crystal, symmetry, functional, lattice constant a [Å], lattice constant c [Å], experimental value
β-CdP2, P43212, revPBE+D3, 5.231, 19.737, "a = 5.29, c = 19.74 Å (tetragonal, ZnP2 type)"